Computed values

With DFT-LDA, we obtain for a neutral silicon-on-germanium antisite defect (Si_Ge) (site 5 of 7) in ordered Ge₀.₈₇₅Si₀.₁₂₅ (P2₁/m) (64-atom cell) a theoretical gap between the highest occupied and lowest unoccupied levels of 0.000 eV.
Calculations on a (001)-oriented TiMnF₆ surface (Fm-3m) (7.9 Å film) with HSE06 hybrid DFT yield an avg. NN distance rNN of 1.881 angstrom, a slab thickness between the outermost nuclei of 7.887 angstrom and a shortest interatomic distance d_min of 1.747 angstrom.
With BEEF-vdW, we obtain for a substitutional arsenic impurity at the silicon site (As_Si) in AlNb₄SiC₂ (P-6m2) (1 in 4) a DOS within ~0.4 eV of EF of 0.379 states/eV per atom.
Calculations on a substitutional antimony impurity at the tungsten site (Sb_W) in ordered W₀.₂₅Mo₀.₇₅Se₂ (P-6m2) (1 in 4) with r²SCAN+D3(BJ)-ATM yield a substitution energy E_sub of 4.86 eV.
Calculations on GaIrSr₂O₆ (C2/m) with DFT (PBEsol) yield a volume per atom of 11.9 Å3/atom.
Calculations on a neutral mercury-on-magnesium antisite defect (Hg_Mg) in Hg₃MgSe₂Te₂ (Cmm2) (32-atom cell) with r²SCAN+D4 yield a theoretical gap between the highest occupied and lowest unoccupied levels of 0.084 eV.
With r2SCAN meta-GGA, we obtain for a (010)-oriented Zn₆Ag₅Au surface (Cmmm) (6.6 Å film) (remark: doubtful) a DOS within ~0.2 eV of EF of 0.342 states/eV per atom.
With r2SCAN meta-GGA, we obtain for Lu substituting for Ag in α′-Ag3In (Pm-3m) (1 in 24) (remark: doubtful) a substitution energy E_sub of -0.73 eV.
Calculations on a (010)-oriented MgTe₂ surface (Pnnm) (17.6 Å film) with HISS+SOC yield an E_vac − E_CBM of 3.74 eV.
With MS-PBEl, we obtain for NiCo₃Pd₄Ge₄ (I-42m) (remark: doubtful: it includes the strain energy of another functional's geometry) a formation energy of -0.39 eV per atom.
Calculations on a (100)-oriented Pd₂HfSi₂ surface (I4/mmm) (5.8 Å film) with r2SCAN meta-GGA yield a vacuum work function of 4.59 eV.
Calculations on a (110) film of Mg2ZrTi (about 8 Å thick) with DFT-LDA yield a vacuum work function of 3.76 eV.
Calculations on Cd₂Pb₄O₄Br₃Cl (P1) with r²SCAN+rVV10 yield a harmonic mean of the directional hole effective masses of 1.148 m_e and a Pb₂CdO₂Cl₂–Pb₂CdO₂Br₂ mixing energy (C2/m endmembers as reference) of 1.265 meV/atom.
Calculations on a (010)-oriented Ga₅PAs₃Sb surface (Cm) (4.0 Å film) with HISS+SOC yield a theoretical bandgap energy of 2.37 eV.
Calculations on the (100) surface of K2Sn3Te5 (C2/m) (13.6 Å film) with HISS yield an E_vac − E_CBM of 3.42 eV.
Calculations on Y₄CNO₂ (I4/mmm) with r2SCAN meta-GGA yield a unit-cell parameter a of 4.910 angstrom and a length of lattice vector c of 9.740 angstrom.